Calculated properties

bare non-crystalline InGaZnO4, surface In atom (bonded to 4 O, and to Cl of the adsorbate; 1.1 Å below the adsorbate-free surface's top heavy atom) beside intact adsorbed Si2Cl6, areal coverage of 0.86 per square nanometer / r²SCAN ΔSCF on r²SCAN+rVV10 geometries (remark: its lab check passed, but had no case like this; one small patch, and a learned potential made the glass; its calibration, in a metal, may not carry over; at best metastable, as a reacted form is lower) / core-level In 3d5/2 binding energy (from the vacuum level of the adsorbate-free surface, calibrated to one measured line) 450.87 eV
clean InP(110) slab, surface In atom (bonded to 3 P, and to Cl of the adsorbate; 0.4 Å below the adsorbate-free surface's top heavy atom; one of 2 alike) beside intact adsorbed HfCl4, areal coverage of 0.68 per square nanometer / PBEsol ΔSCF on r²SCAN+rVV10 geometries (remark: its lab check passed, but had no case like this; its calibration, in a metal, may not carry over) / core-level In 3d5/2 binding energy (from the vacuum level of the adsorbate-free surface, calibrated to one measured line) 449.16 eV
OH/H-terminated Si(100)-(2×1) (one of each per dimer, all OH on the same side of the dimer row), In atom (bonded to 3 C, and to O of the surface) of intact adsorbed InMe3, areal coverage of 0.85 per square nanometer / PBEsol ΔSCF on r²SCAN+rVV10 geometries (remark: its lab check passed, but had no case like this; its calibration, in a metal, may not carry over) / core-level In 3d5/2 binding energy (from the vacuum level of the adsorbate-free surface, calibrated to one measured line) 448.38 eV
fluorinated bixbyite In2O3(111) surface (3.4 bridging F/nm²), surface In atom (bonded to 3 O and 3 F; 1.5 Å below the surface's top heavy atom) / HSE06 ΔSCF on r²SCAN+rVV10 geometries (remark: its lab check passed, but had no case like this; its calibration, in a metal, may not carry over) / core-level In 3d5/2 binding energy (from the vacuum level, calibrated to one measured line) 450.81 eV
hydroxylated α-cristobalite SiO2(101) (single silanols, 4.9 OH/nm²), In atom (in C6H19HfInN3O2; bonded to 2 O and N, and to 2 O of the surface) of the adsorbed product of the step In-O-H* + Hf(NMe2)4 → In-O-Hf(NMe2)3* + HNMe2 (earlier: InMe3 binds at O-H and loses Me as CH4, then H2O replaces the grafted group's Me with OH, releasing CH4 (twice)), areal coverage of 0.61 per square nanometer / r²SCAN ΔSCF on r²SCAN+rVV10 geometries (remark: its lab check passed, but had no case like this; its calibration, in a metal, may not carry over; the product may have lower forms) / core-level In 3d5/2 binding energy (from the vacuum level of the adsorbate-free surface, calibrated to one measured line) 450.87 eV